DFT results

full-Heusler AlMnNi2 (111), terminated by a half-occupied layer of Ni, with Al beneath; r2SCAN meta-GGA; WF 4.26 eV
Al2Co2Si (0001) (space group P-3m1), Al-terminated, with Co beneath; r2SCAN meta-GGA; WF 4.41 eV
Ru4Nb3Ta (001) (space group P4/mmm), terminated by a half-occupied layer of Ru, with Nb, Ru and Ta beneath; r2SCAN meta-GGA; WF 3.95 eV
MgMnV(PO4)2F2 (space group P-1), (01-1) surface, ending in O over Mg and F; r2SCAN meta-GGA; WF 5.65 eV
η-InCu2 (21-30), CuIn-terminated, with CuIn beneath; r2SCAN meta-GGA; WF 4.29 eV
BaAu5 (space group P6/mmm), (10-10) surface, ending in half a plane of Au over BaAu; r2SCAN meta-GGA; WF 3.48 eV
NiMoP2 (0001) (space group P6_3/mmc), Ni-terminated, with P beneath; r2SCAN meta-GGA; WF 4.73 eV
Ni5Ca (10-11) (space group P6/mmm), terminated by a half-occupied layer of Ni, with Ni and Ni beneath; r2SCAN meta-GGA; WF 4.23 eV
InCu2SeS2 (001) (space group Cc), terminated by a half-occupied layer of Cu, with In beneath; r2SCAN meta-GGA; WF 5.06 eV
IrBaO2 (010) (space group Cmcm), Ba-terminated, with 2 O beneath; r2SCAN meta-GGA; WF 1.94 eV
HfIrSn (space group P-62m), (0001) surface, ending in Ir2Sn3 over Hf3Ir; r2SCAN meta-GGA; WF 4.62 eV
Ni6YSi6 (100) (space group P-4b2), terminated by 2 Y, with Ni beneath; r2SCAN meta-GGA; WF 3.45 eV
1H-AlCaSi (10-11), Si-terminated, with Ca beneath; r2SCAN meta-GGA; WF 4.05 eV
BeCu2GeTe4 (103) (space group I-4), Te-terminated, with Cu, Te and Ge beneath; r2SCAN+rVV10; WF 5.24 eV
YPt2B (space group P6222), (10-10) surface, ending in 2 Pt over YB; r2SCAN meta-GGA; WF 4.43 eV
BiPd3 (001) (space group Pmma), terminated by a half-occupied layer of Pd, with PdBi beneath; r2SCAN meta-GGA; WF 4.55 eV
Cu3Mg2Si (10-10) (space group P6_3/mmc), Mg2Cu-terminated, with 2 Cu beneath; r2SCAN meta-GGA; WF 4.00 eV
CoRu3 (space group P-6m2), (10-11) surface, ending in Co over Ru; r2SCAN meta-GGA; WF 4.85 eV
Li4O6 (11-1) (space group Cc), terminated by 2 O, with 2 Li beneath; r2SCAN meta-GGA; WF 5.07 eV
CaCrNiAs2 (space group I-4m2), (103) surface, ending in Cr over As; r2SCAN meta-GGA; WF 3.78 eV
Co4TmB (10-10) (space group P6/mmm), CoB-terminated, with 4 Co beneath; r2SCAN meta-GGA; WF 5.12 eV
Bi2SnLa4 (001) (space group I-42d), terminated by a half-occupied layer of La, with 2 Bi beneath; r2SCAN+rVV10; WF 3.24 eV
Be2Mn (0001) (space group P6_3/mmc), terminated by 3 Be, with Mn beneath; r2SCAN meta-GGA; WF 4.77 eV
TaSe5 (space group Cmcm), (021) surface, ending in Se over Se and Se; r2SCAN+rVV10; WF 4.70 eV
platinum cobaltate (0001) (space group R-3m), O-terminated, with Co beneath; r2SCAN+U; WF 8.44 eV
VWO4 (space group Cmmm), (010) surface, ending in O over VWO2; r2SCAN meta-GGA; WF 4.90 eV
Al3Co2La3 (100) (space group C2/m), LaAl-terminated, with Al beneath; r2SCAN meta-GGA; WF 3.03 eV
AuAg3Y4 (100) (space group P4/mmm), terminated by Ag (out of Ag3Au), with 4 Y beneath; r2SCAN meta-GGA; WF 3.66 eV
Y5Ge2O12 (space group C2/m), (11-2) surface, ending in O over GeO4, O and 5 Y; r2SCAN meta-GGA; WF 6.27 eV
Rh3LuB (100) (space group Pm-3m), LuRh-terminated, with Rh2B beneath; r2SCAN meta-GGA; WF 4.04 eV
InAu2Sm (100) (space group Fm-3m), terminated by a half-occupied layer of Au, with SmIn beneath; r2SCAN meta-GGA; WF 4.24 eV
CrMoY2Si2C (20-1) (space group Cm), Cr-terminated, with Si beneath; r2SCAN meta-GGA; WF 4.30 eV